{"compound": "Cu2Pd6Ge", "space_group": "P-62m", "system": "neutral V_Pd (12-fold site), pure-element reservoirs, 27-atom supercell", "method": "HSE06", "remark": "doubtful: it includes the strain energy of another functional's geometry", "ΔEf [eV]": 1.5}
{"compound": "VTi2Hf2Se10", "system": "two-dimensional (2D) nanosheet", "method": "LDA", "density of states N(E) averaged over approximately EF ± 0.4 eV [states/eV per atom]": 0.408, "spin polarisation in the vicinity of the Fermi level [%]": 17.11, "highest spin moment of any atom [Bohr magnetons]": 0.643}
{"compound": "VMg6CaO8", "space_group": "P4/mmm", "system": "neutral Vac_O (next to 1 Ca and 5 Mg), 32 atoms/cell", "method": "PBE0-1/3", "calculated energy of the lowest unoccupied state relative to the highest occupied state [eV]": 4.025, "net spin magnetic moment per cell [Bohr magnetons]": 6, "highest spin moment of any atom [Bohr magnetons]": 2.414}
{"compound": "SnAu3", "space_group": "Cmcm", "method": "PBEsol", "heat of formation [eV/atom]": 0.0}